Calculated properties

When the initial uptake of tris(tert-butoxy)(hydroxy)silane with no inhibitor on clean Mo(110) surface versus an a-SiO2 surface with 4.1 OH groups per nm² (p_precursor = 10 Pa) is calculated with transition-state theory on optB88-vdW//r²SCAN+rVV10 (no better than guessing on published processes) (remark: r2SCAN+rVV10 missed its lab check on sticking probabilities; first steps on ideal surfaces, not a film's selectivity; one patch of a glass that a learned potential made; the slab has a lower form; this approach missed its lab check on selectivity), the log10 of the uptake rate on Mo(110) over that on SiO2 (150 °C) is 0.0.